1. Co₄As₃PS₄ (#8): DFT (PBEsol) energy relative to the composition-weighted average of CoPS and CoAsS in their Pmn21 forms 7.070 meV atom⁻¹
2. ordered Sn₀.₅Ge₀.₅S₀.₅Se₁.₅ (#156), Sb_{Sn} defect (next to 3 S and 3 Se), 25% Sb substitution: r2SCAN+D3(BJ) calculated occupied-unoccupied gap 0.000 eV
3. Pt₆CuNi₃Al₆ (#107): EAM (force field) (remark: doubtful: it relaxed to a cell whose proportions differ from the given one's by over 8%) volume 14.3 Å3/atom
4. (010)-oriented CaInBr₃ surface (#63), 13.8-Å-thick slab: optB86b-vdW E_vac − E_VBM 6.02 eV